NaCr3V2Se8 (C2/m)
functional: DFT (r2SCAN)
μ_V: 1.85 Bohr magnetons

Ba5SrPt3 (P2/m)
functional: DFT (r2SCAN)
N(E<sub>F</sub>): 0.33 per eV per atom